First-principles data

compound; symmetry; system; method; work function [eV]
Fe3N2; Pnma; (001) face, 5.5 Å film; GGA-PBEsol; 4.93
AlGdPd; -; (10-10)-oriented slab, about 12 Å thick, with Sc for the outermost Gd; r²SCAN; 3.40
Al2CTa3; P4132; (001) face, 8.8 Å film; WC; 4.11
NO2Zr8; P-3m1; (10-10) face, 5.8 Å film; GGA-PBEsol; 3.19
Rh3SbZn2; P-3m1; (11-20) face, 8.7 Å film; r2SCAN+SOC; 4.83
NiHfAs2; -; (001) film, about 13 Å thick (on the ordered crystal's own axes), with Bi for the outermost As; GGA-PBEsol; 4.16
Sc6MnAs2; -; (10-10) film, about 12 Å thick (on the ordered crystal's own axes), with La for the outermost Sc; GGA-PBEsol; 2.60
Np2Se5; P42/nmc; (001) face, 10.3 Å film; GGA-PBEsol; 4.39